compound, symmetry, case, functional, workfunction [eV]
trigonal TiNiAl₂ (112̄0) surface, "P3m1, No. 156", 7.0-Å-thick slab, HISS, 3.6
Pt2NiCuAl6, Cm, "(010) surface, 4.1 Å film", PBEsol, 4.7